{"formula": "monoclinic Ga3Co2La3", "sg": "C2/m", "case": "(010) face, 10.9 Å film", "xc": "rMS-RPBEl", "vacuum work function [eV]": 3.12}
{"formula": "NbWMo2Se8", "sg": "Imm2", "case": "neutral Se vacancy (site 4 of 4), 24-atom cell, from the pure elements", "xc": "rVV10", "remark": "doubtful: the cells may differ in a second way, such as a distortion that only some of them made, so their differences needn't come from the stated change", "formation enthalpy [eV]": 2.64}
{"formula": "tetragonal V2ZrB2", "sg": "I4/mmm", "case": "(100) face, 10.2 Å film", "xc": "DFT (PBEsol)", "mean density of states in a window of roughly ±0.2 eV centred on E_F [states/eV per atom]": 0.679}
{"formula": "C15 Co2Nb", "sg": "Fd-3m", "case": "Cr dopant on a Co site, 1 in 16", "xc": "PET-OMat-S (machine-learned potential)", "ΔE_sub [eV]": 0.17}
{"formula": "monoclinic In4N2PSb", "sg": "Cm", "xc": "PET-OMAD-S (machine-learned potential)", "cell volume per atom [Å3/atom]": 21.7}
{"formula": "HfZrCGe", "sg": "P-6m2", "xc": "SCAN", "mean density of states in a window of roughly ±0.4 eV centred on E_F [states/eV per atom]": 0.353}
{"formula": "Cu5Sb", "case": "(010) thin film, about 8 Å thick, with As for the outermost Sb", "xc": "DFT (r2SCAN)", "remark": "doubtful", "mean density of states in a window of roughly ±0.2 eV centred on E_F [states/eV per atom]": 0.229}
{"formula": "tetragonal Al4Co2CuRu", "sg": "I4/mmm", "case": "neutral vacant Ru site, 32-atom cell, from the pure elements", "xc": "DFT (r2SCAN)", "formation enthalpy [eV]": 1.56}
{"formula": "monoclinic Zn9CaSr2", "sg": "C2/m", "case": "(100) face, 9.0 Å film", "xc": "r2SCAN+SOC", "vacuum work function [eV]": 2.94}
{"formula": "epsilon-InSe", "sg": "P-6m2", "case": "Ta substituting for Se (site 2 of 2), 1 in 16", "xc": "r2SCAN+rVV10", "remark": "doubtful: the moment doesn't fit the electron count, so bands are partly filled on this k-mesh", "total magnetic moment per cell [Bohr magnetons]": 0.566, "maximum local spin moment [Bohr magnetons]": 0.241}
{"formula": "rhombohedral Al2GaIn3N6", "sg": "R3", "case": "B dopant on a Ga site, 1 in 4", "xc": "DFT (r2SCAN)", "lattice parameter along the a axis [Å]": 5.715, "unit-cell edge length c [Å]": 16.32, "mean dopant–neighbour distance over the 4 closest atoms [Å]": 1.726, "relative change in volume per atom [%]": -2.035}
{"formula": "tetragonal Pd4HfMg3", "sg": "I4/mmm", "case": "neutral C interstitial, 32-atom cell", "xc": "DFT (r2SCAN)", "largest atomic shift in the host crystal [Å]": 0.330}
{"formula": "orthorhombic silver(I) tricyanomethanide (AgC4N3)", "sg": "Ima2", "case": "Pt dopant on an Ag site, 1 in 6", "xc": "OFR2", "total magnetic moment per cell [Bohr magnetons]": 1, "maximum local spin moment [Bohr magnetons]": 0.497}
{"formula": "CuZn3Ga", "sg": "Cmcm", "case": "(010) surface, 17.2 Å film", "xc": "DFT (r2SCAN)", "vacuum work function [eV]": 4.14}
{"formula": "orthorhombic Co2NbB2", "sg": "Cmc2_1", "xc": "SevenNet-l3i5 (machine-learned potential)", "arithmetic mean of the Voigt and Reuss shear moduli [GPa]": 105.5, "VRH Young's modulus [GPa]": 280.1, "polycrystalline Poisson's ratio ν (Hill average)": 0.327, "isotropic aggregate V_P [km s⁻¹]": 7.232, "transverse acoustic velocity v_T in polycrystalline form [km s⁻¹]": 3.664, "θ_D from elastic constants [K]": 571.0}
{"formula": "tetragonal AgTaZr", "sg": "P4/nmm", "xc": "DFT (r2SCAN)", "cell volume per atom [Å3/atom]": 19.2}